Ti₂Ni₃ (C2/m, No. 12); DFT-r2SCAN; electronic density of states near the Fermi level (within about 0.2 eV): 0.862 states/eV per atom
L10 VPt, +1.5% biaxial strain in the (100) plane; DFT (LDA); electronic density of states near the Fermi level (within about 0.2 eV): 0.700 states/eV per atom; average Fermi velocity: 4.626 10⁵ m/s; ΔE vs. the undeformed cell: 12.03 meV per atom; mean in-plane stress σ∥ (positive = tensile): 9.323 GPa
AlScCu₂O₂Te₂ (P4mm, No. 99); DFT-r2SCAN; electronic density of states near the Fermi level (within about 0.2 eV): 0.229 states/eV per atom
Mo2W3C5 (Amm2), on the lattice of Ta2W3C5; AM05; electronic density of states near the Fermi level (within about 0.2 eV): 0.194 states/eV per atom